Simulation summary

r2SCAN predicts that B$_{14}$Mg$_6$O$_{30}$S in R3, rhombohedral has a volume of 8.9 Å³/atom.